Calculated properties

formula & case & functional & remark & separation between the Si under attack and the incoming molecule's N [Å] \\
\hline
hydrogenated amorphous silicon, with 10% H (modelled as H12Si108) & reaction Si-H + NH3 → Si-NH2 + H2 of one molecule with one Si-H bond, at one 1.5 Å bond picked as typical, with the attacked Si bonded to H at 1.50, Si at 2.35, Si at 2.36 and Si at 2.36 Å, and the leaving H to 1 Si, in the product & r²SCAN+rVV10 & a learned potential made the glass & 1.73 \\